bare RuAl(110), surface Al atom (bonded to 6 Ru and 3 Al, and to In of the adsorbate; 0.2 Å below the adsorbate-free surface's top heavy atom) beside intact adsorbed InMe3, coverage 1.00 per nm²; r2SCAN+rVV10 (remark: at best metastable, as a reacted form is lower); Al-Ru bond length (min): 2.42 angstrom; longest Al–Ru bond: 2.61 angstrom; length of the shortest aluminum–aluminum bond: 2.81 angstrom; longest Al–Al bond: 2.92 angstrom; surface–adsorbate Al–In bond length: 2.68 angstrom